Simulation summary

extra hydrogen atom in an interstitial position near the boundary between HfO2 (amorphous) and WSe2 (monolayer), 0.3 Å into the monolayer WSe2 from interface 2, bonded to 1 O at charge +1, bonded to 1 Se at charge -1, Fermi level at the VBM of monolayer WSe2, against H2 molecules / HSE06+D3(BJ) (remark: one site in one model; includes a wider rearrangement of the stack; the defect moves or rebonds away from this site; its depth differs with its charge; not checked against measurements) / E_form(q = +1): -1.75 eV
one H substituting for O in amorphous In-Ga-Sn oxide (In:Ga:Sn = 1:1:1), site-averaged, E_F at the CBM, relative to ½O2 and ½H2 / r²SCAN (remark: a learned potential made the glass; not checked against measurements) / E_form, charge state +1: 3.26 eV
CH3CCHC(CH2)O adsorbed on the Al/Cu-terminated (101) surface of θ-CuAl2 / optB88-vdW//rev-vdW-DF2 (remark: the same calculation in rev-vdW-DF2 missed its lab check) / ΔE_f (vs. CH4(g), H2O(g), H2(g)): 4.31 eV
SiH/CoSi2(110) with mixed Co/Si termination / r2SCAN+rVV10//rev-vdW-DF2 (remark: the same calculation in rev-vdW-DF2 missed its lab check) / formation energy w.r.t. SiH4(g) + H2(g): -1.08 eV
an As vacancy near the interface of Al2O3 on In0.5Ga0.5As(110), 3.1 Å into the In0.5Ga0.5As from interface 1, the upper (110) face of In0.5Ga0.5As against Al2O3, at a site bonded to 2 Ga + 2 In, Fermi level at the VBM of In0.5Ga0.5As, against grey As / HISS (remark: one site in one model; not checked against measurements) / E_form(q = +3): 1.78 eV / E_form(q = +2): 1.89 eV
interstitial H near the amorphous SiO2/β-Ga2O3(-201) interface, 1.5 Å into the amorphous SiO2 from interface 2, bonded to 1 O at charge +1, bonded to 1 Ga at charge -1, Fermi level at the VBM of β-Ga2O3, against H2 molecules / HISS (remark: one site in one model; the H stays a proton, with its electrons on the stack's own atoms; not checked against measurements) / E_form(q = 0): 1.13 eV
atomic Mo adsorbed on Si-terminated Mo3Si(110) precovered with 11.8 Si per nm², 1.35 nm² cell / r2SCAN+rVV10//rev-vdW-DF2 (remark: the same calculation in rev-vdW-DF2 missed its lab check on clean surfaces; the surface itself rearranges) / formation energy relative to the Mo bulk phase: 0.27 eV / adsorption energy relative to that on the clean surface (positive = destabilized): -1.00 eV
CH3CH(CH2)CH3/RuAl(110) with mixed Al/Ru termination / RPBE//rev-vdW-DF2 (remark: the same calculation in rev-vdW-DF2 missed its lab check) / formation energy w.r.t. CH4(g) + H2(g): 3.30 eV